Simulation summary

The reaction O-H* + Hf(MeCp)2Me2 → O-Hf(MeCp)Me2* + MeCpH (Hf(MeCp)2Me2 = dimethylbis(methylcyclopentadienyl)hafnium) at a full inhibitor layer of bis(dimethylamino)dimethylsilane (bound by SiMe2(NMe2)2 + H* → SiC4H12N* + C2H7N; 1.7 per nm²) on a-HfO$_2$ with an OH site density of 6.7 sites/nm² (slab cell with a surface area of 1.19 nm²) was studied in r2SCAN+rVV10 (remark: a surface atom is drawn up, over an unknown barrier; an unconfirmed saddle; one patch of a glass that a learned potential made), where its Bader charge of the reacting O atom at the transition state equals -1.30 e, its Bader charge of the reacting H atom at the transition state equals 0.40 e, its Bader charge of the reacting Hf atom at the transition state equals 2.31 e and its Bader charge of the reacting C atom at the transition state equals -0.20 e.
Within r2SCAN+rVV10, the reaction [C2H3O2]* + Mo(PhEt)2 → [C2H3O2]Mo(PhEt)* + PhEt (Mo(PhEt)2 = bis(ethylbenzene)molybdenum) at a full inhibitor layer of acetic acid (bound by AcOH + OH* → C2H3O2* + H2O; 5.4 per nm²), less one molecule per cell, on a-Al$_2$O$_3$ with an OH site density of 7.2 sites/nm² (slab cell with a surface area of 1.11 nm²) (remark: an unconfirmed saddle; one patch of a glass that a learned potential made; the reference layer relaxed to a lower form; the slab has a lower form) is found to have a Bader charge of the reacting O atom at the transition state of -1.26 e and a Bader charge of the reacting Mo atom at the transition state of 1.16 e.